Computed values

TiSi(001) (Pnma)/Zr₂Se(010) (Pnnm) interface
functional: r2SCAN+rVV10
work of separation: 3.07 J/m²
shortest distance across: 2.55 Å
contact potential: 0.195 eV

Ba₂NF(101̄4) (R3̄m)/Si(100) (Fd3̄m) interface
functional: r2SCAN+rVV10
shortest distance across: 1.73 Å